First-principles data

Crystal; Space group; Method; Enthalpy of formation [eV per atom]
monoclinic Sr3CuMnO6; C2/c; r2SCAN+U; -2.46
tetragonal Ag4AuTe5; I4/m; r2SCAN+rVV10; -0.03
monoclinic LiEuBO3; C2/m; DFT-r2SCAN; -2.77
CrPdPt2; P4/mmm; DFT-r2SCAN; -0.28
La2Mo2Ge2C; C2/m; DFT-r2SCAN; -0.57
monoclinic NiIr3O6; P2/m; r2SCAN+U; -0.89
tetragonal Y3ScRh4; P4/mmm; DFT-r2SCAN; -0.90
tetragonal ordered Sc2PSe0.5S0.5; I-4m2; DFT-r2SCAN; -1.89